Simulation summary

| compound | symmetry | system | method | remark | result |
|---|---|---|---|---|---|
| MgAl2GeO6 | C2/c | (010) surface, 10.2 Å film | r2SCAN meta-GGA | doubtful: it includes the strain energy of another functional's geometry | surface energy σ 1.6 J/m² |
| Sn3Se4 (tin selenide) | C2/m | - | MACE-MPA-0 (machine-learned potential) | - | ΔHf -0.4 eV per atom |